Calculated properties

Task: estimate the PBEsol result for tetragonal ordered Cs0.5Rb0.5Br0.5I0.5 (space group P4/mmm).
Answer: theoretical largest energy gap near the Fermi level 3.823 eV and theoretical energy of the lowest unoccupied state relative to the highest occupied state 3.823 eV

Q: What does HSE06+D3(BJ) give for trigonal ordered Ga0.5Al0.5Te0.125Se0.875 (space group P3m1)?
A: The theoretical largest energy gap near the Fermi level is 1.367 eV and the theoretical energy of the lowest unoccupied state relative to the highest occupied state is 1.367 eV.

Q: What does HSE06 give for Cd_Hg in rhombohedral ordered Hg0.2Zn0.8S0.8Se0.2 (space group R3m) (site fraction 1/4)?
A: The theoretical largest energy gap near the Fermi level is 2.025 eV and the theoretical energy of the lowest unoccupied state relative to the highest occupied state is 2.025 eV.

Q: What does HSE06 give for Sn_Ag (site 1 of 2) in orthorhombic Ag3PSe4 (space group Pmn21) (site fraction 1/12)?
A: The theoretical largest energy gap near the Fermi level is 0.613 eV and the theoretical energy of the lowest unoccupied state relative to the highest occupied state is 0.000 eV.

Task: estimate the HSEsol result for Nb_Zr (site 1 of 2) in orthorhombic TiZr2SiO8 (space group Cmm2) (site fraction 1/8).
Answer: theoretical largest energy gap near the Fermi level 1.925 eV, theoretical energy of the lowest unoccupied state relative to the highest occupied state 1.925 eV, total magnetic moment per cell 1 Bohr magnetons and largest local magnetic moment (spin contribution) 0.507 Bohr magnetons

Task: estimate the HSE06+D3(BJ) result for Cl_S in rhombohedral ordered W0.5Mo0.5S0.5Se1.5 (space group R3m) (site fraction 1/4).
Answer: theoretical largest energy gap near the Fermi level 0.733 eV and theoretical energy of the lowest unoccupied state relative to the highest occupied state 0.000 eV

Q: What does HSE06 give for triclinic RuY7O12 (space group P1) (pair arrangement: intermediate)?
A: The theoretical largest energy gap near the Fermi level is 2.379 eV, the theoretical energy of the lowest unoccupied state relative to the highest occupied state is 2.379 eV, the total magnetic moment per cell is 2 Bohr magnetons and the largest local magnetic moment (spin contribution) is 0.766 Bohr magnetons.

Q: What does HISS give for Hg_Cd^{0} in orthorhombic ordered Cd0.5Hg0.5S0.5Se0.5 (space group Pmn21) (32-atom supercell)?
A: The theoretical largest energy gap near the Fermi level is 1.177 eV and the theoretical energy of the lowest unoccupied state relative to the highest occupied state is 1.177 eV.

Task: estimate the SCAN result for C_i^{0} in tetragonal Si7C (space group I-42m) (32-atom supercell).
Answer: theoretical largest energy gap near the Fermi level 0.421 eV and theoretical energy of the lowest unoccupied state relative to the highest occupied state 0.421 eV

Q: What does vdW-DF3-opt1 give for trigonal CoAgK2H6 (space group P-3m1)?
A: The theoretical largest energy gap near the Fermi level is 1.539 eV and the theoretical energy of the lowest unoccupied state relative to the highest occupied state is 1.539 eV.

Task: estimate the PBEsol result for Mg substituting for Fe in LiLa2FeO6 (space group R-3) (1 in 4) (remark: not the ground state).
Answer: theoretical largest energy gap near the Fermi level 0.487 eV and theoretical energy of the lowest unoccupied state relative to the highest occupied state 0.000 eV

Task: estimate the DD-r2SCANH result for Tl_In (site 1 of 2) in monoclinic In3Sc2YSe6 (space group C2/m) (site fraction 1/9).
Answer: theoretical largest energy gap near the Fermi level 1.051 eV and theoretical energy of the lowest unoccupied state relative to the highest occupied state 1.051 eV

Task: estimate the HSE06 result for V_P^{0} (next to 4 In) in orthorhombic ordered In0.75Ga0.25P0.75As0.25 (space group Amm2) (32-atom supercell) (remark: doubtful: a missing or small moment may come from starting with too little spin, or none).
Answer: theoretical largest energy gap near the Fermi level 0.922 eV, total magnetic moment per cell 0.000 Bohr magnetons and largest local magnetic moment (spin contribution) 0.000 Bohr magnetons

Task: estimate the DD-PBE0 result for monoclinic ZnCd5S5Se (space group Cm).
Answer: theoretical largest energy gap near the Fermi level 2.252 eV and theoretical energy of the lowest unoccupied state relative to the highest occupied state 2.252 eV

Q: What does TM give for S_Pb^{0} (site 3 of 3) in triclinic CdPbS2 (space group P1) (24-atom supercell)?
A: The theoretical largest energy gap near the Fermi level is 0.978 eV and the theoretical energy of the lowest unoccupied state relative to the highest occupied state is 0.978 eV.

Q: What does HSE06 give for a substitutional vanadium impurity at the Mn site in tetragonal MnTiO4 (space group I-4m2) (site fraction 1/5)?
A: The theoretical largest energy gap near the Fermi level is 1.164 eV, the theoretical energy of the lowest unoccupied state relative to the highest occupied state is 0.077 eV, the total magnetic moment per cell is 13 Bohr magnetons and the largest local magnetic moment (spin contribution) is 3.193 Bohr magnetons.